Q: What does WC give for WN (P63mc)?
A: The DOS within ~0.2 eV of E_F is 0.685 states/eV per atom and the average band velocity magnitude at E_F is 3.949 10⁵ m/s.